| crystal | symmetry | system | method | remark | result |
|---|---|---|---|---|---|
| Sr2NiSi3 (strontium nickel silicide) | Pmm2, #25 | Co_Ni, 1 in 4 | rev-vdW-DF2 | - | density of states within about 0.4 eV of the Fermi level 0.459 states/eV per atom |
| Ba2Al7Ge (barium aluminum germanide) | P-4m2, #115 | - | DFT-HSE06 | - | density of states within about 0.4 eV of the Fermi level 0.232 states/eV per atom |
| RhPd12Ag3 intermetallic | P4/mmm, #123 | V_Ag[0] (site 2 of 2), 32-atom cell | TASK | doubtful: the run may have ended in a false, metastable or unconverged electronic or spin state | density of states within about 0.4 eV of the Fermi level 1.220 states/eV per atom; spin polarisation near the Fermi level -2.42 %; net spin moment of the cell 1.109 μB; largest spin moment on one atom 0.099 μB |
| Ca2AgCu4As3 | P-4m2 | - | DFT-r2SCAN | - | density of states within about 0.4 eV of the Fermi level 0.284 states/eV per atom |
| Ti6WIr5 | Cmmm | neutral Ir vacancy (site 3 of 3), 36-atom cell | vdW-DF2 | - | density of states within about 0.4 eV of the Fermi level 0.813 states/eV per atom |
| Sr2MgIr3Sb4 (strontium magnesium iridium antimonide) | P-4m2, #115 | - | DFT-HSE06 | - | density of states within about 0.4 eV of the Fermi level 0.392 states/eV per atom |
| Zr2Fe2In intermetallic | P4/mbm, #127 | W_Zr, 1 in 12 | DFT-HSE06 | doubtful: the cells may be in different spin or electronic states, so their differences needn't come from the stated change | density of states within about 0.4 eV of the Fermi level 0.460 states/eV per atom; spin polarisation near the Fermi level 0.04 %; net spin moment of the cell 25.63 μB; largest spin moment on one atom 3.031 μB |
| ZrNiCuAl | F-43m | Au substituting for Cu, 1 in 8 | DFT-HSE06 | - | density of states within about 0.4 eV of the Fermi level 0.324 states/eV per atom |
| ScPdZn4 intermetallic | F-43m, #216 | Pd_Sc[0], 24-atom cell | DFT-r2SCAN | doubtful | density of states within about 0.4 eV of the Fermi level 0.402 states/eV per atom |
| YCo4Sn6 intermetallic | I-42m, #121 | - | DFT-r2SCAN | - | density of states within about 0.4 eV of the Fermi level 0.543 states/eV per atom |
| NiAg2Cu2Ir2 intermetallic | Cm, #8 | - | DFT (LDA) | - | density of states within about 0.4 eV of the Fermi level 1.158 states/eV per atom |
| Nb4AlC2As | P-6m2, #187 | - | rev-vdW-DF2 | - | density of states within about 0.4 eV of the Fermi level 0.379 states/eV per atom |
| cubic Ti2C | - | Ba_Ti, 12.5% Ba | DFT-PBEsol | - | density of states within about 0.4 eV of the Fermi level 0.705 states/eV per atom |
| NaBaNb2O6 (sodium barium niobium oxide) | P4/mmm, #123 | Sr_Ba, 25% Sr | DFT-PBEsol | - | density of states within about 0.4 eV of the Fermi level 0.175 states/eV per atom |
| Hf3Zr4TaN8 | R-3m | Na substituting for Zr (site 1 of 2), 1 in 8 | r2SCAN+rVV10 | - | density of states within about 0.4 eV of the Fermi level 0.278 states/eV per atom |
| Ti2Cr2CN3 | R-3m | neutral Cr vacancy, 32-atom cell | DFT-PBEsol | doubtful | density of states within about 0.4 eV of the Fermi level 0.600 states/eV per atom; spin polarisation near the Fermi level 9.99 %; net spin moment of the cell 1.517 μB; largest spin moment on one atom 1.322 μB |
| Cu2O3 (copper oxide) | Cmmm, #65 | - | DFT-PBEsol | - | density of states within about 0.4 eV of the Fermi level 0.646 states/eV per atom; spin polarisation near the Fermi level -2.33 %; largest spin moment on one atom 0.166 μB |
| Mg2YGe2 (magnesium yttrium germanide) | I4/mmm, #139 | - | DFT-HSE06 | - | density of states within about 0.4 eV of the Fermi level 0.355 states/eV per atom |
| SrCa2MgAu4 intermetallic | R-3m, #166 | Cu_Mg, 1 in 4 | DFT-HSE06 | - | density of states within about 0.4 eV of the Fermi level 0.408 states/eV per atom |
| SrNiGa3 | I4mm | neutral Ga vacancy (5-fold site), 25-atom cell | DFT-PBEsol | - | density of states within about 0.4 eV of the Fermi level 0.531 states/eV per atom |
| Hf2MoN3 (hafnium molybdenum nitride) | P-6m2, #187 | - | DFT-HSE06 | - | density of states within about 0.4 eV of the Fermi level 0.385 states/eV per atom |
| Pt3AuZn4 | P4/mmm | Ni substituting for Pt (site 2 of 2), 1 in 12 | DFT-PBEsol | - | density of states within about 0.4 eV of the Fermi level 0.256 states/eV per atom |
| Au9AgIn2 intermetallic | P4/mmm, #123 | V_Au[0] (site 3 of 4), 24-atom cell | DFT-PBEsol | - | density of states within about 0.4 eV of the Fermi level 0.312 states/eV per atom |
| ZnRu7Si8 (zinc ruthenium silicide) | Fd-3m, #227 | far pair | DFT-PBEsol | - | density of states within about 0.4 eV of the Fermi level 0.252 states/eV per atom; interaction energy of the pair (negative for attraction) -0.101 eV |